DFT results

formula & symmetry & case & functional & remark & result \\
\hline
monoclinic Ni$_{2}$Pd$_{2}$Pt$_{5}$ & C2/m & - & DFT-r2SCAN & - & Pd quadrupolar asymmetry parameter η$_{Q}$ 0.37 \\
Sr2IrZn3 & Fmmm & 193Ir Mössbauer spectrum & DFT-r2SCAN & - & quadrupole splitting ΔE$_{Q}$ of Ir 2.45 mm/s; V$_{zz}$ at the Ir nucleus 15.6 ×10²¹ V/m²; Ir quadrupolar asymmetry parameter η$_{Q}$ 0.36 \\
rhombohedral KScO$_{2}$ & R-3m & K-on-Sc antisite, at the chemical potential limit most favorable to the defect & r2SCAN with HSE06 band edges & further charges may be stable & defect formation energy ΔH$_{D}$,q (q = -1, E$_{F}$ = E$_{V}$) 4.19 eV; defect formation energy ΔH$_{D}$,q (q = -2, E$_{F}$ = E$_{V}$) 5.88 eV \\
CuIn2AsS2 & I-4m2 & - & HSE06 with spin–orbit coupling & - & intrinsic S$_{aa}$(600 K) -382 uV/K; intrinsic S$_{aa}$(900 K) -242 uV/K; undoped thermopower at 600 K with ∇T along c -430 uV/K; undoped thermopower at 900 K with ∇T along c -288 uV/K \\
NbAs(001)/InGaAs$_{2}$(100) [zincblende (110)] interface & - & - & r2SCAN+rVV10 & this method failed a lab check: work of separation & ideal work of separation 0.74 J/m2 \\
tetragonal HgZnS$_{2}$ & P-4m2 & native Hg interstitial & r2SCAN with HSE06 band edges & further charges may be stable & (2+/+) CTL above the VBM 1.51 eV; (2+/+) CTL below the CBM 0.03 eV; (+/0) CTL above the VBM 1.53 eV; (+/0) CTL below the CBM 0.01 eV \\
monoclinic Ti$_{2}$Te$_{3}$ & P2$_{1}$/m & - & DFT-r2SCAN & - & D$_{sw}$ 270 meV Å²; micromagnetic exchange stiffness 1.7 pJ/m \\
PbErInCl6 & P-31c & - & DFT-HSE06 & 4f levels left out & theoretical band gap with SOC 3.62 eV; theoretical lowest direct energy gap with spin–orbit effects 3.67 eV \\
triclinic Bi$_{2}$Cu$_{5}$B$_{4}$O$_{14}$ & P-1 & at a temperature of 300 K & DFT-r2SCAN & - & single-grain lattice thermal conductivity κ$_{l}$ (a axis, 100 nm grain) 1.8 W/m·K; κ$_{L}$ along b in a single 100 nm grain 1.8 W/m·K; phonon thermal conductivity in the c direction inside one 100 nm grain 1.9 W/m·K \\
MgBeS2 & I-42d & - & DFT-r2SCAN & - & refractive index n$_{⊥}$ for polarisation normal to c 2.091; refractive index for light polarized along the c axis 2.088 \\
Ca6Co(CN2)2N3 & P21212 & at 300 K & DFT-r2SCAN & - & percentage contribution of four-phonon processes to the scattering of heat-carrying phonons 6; percentage contribution of tunneling to thermal conductivity 14 \\
rhombohedral Ba$_{2}$LaIr & R3m & Ir-193 Mossbauer data & DFT-r2SCAN & - & quadrupole splitting ΔE$_{Q}$ of Ir -1.31 mm/s; V$_{zz}$ at the Ir nucleus -8.51 ×10²¹ V/m²; Ir quadrupolar asymmetry parameter η$_{Q}$ 0.00 \\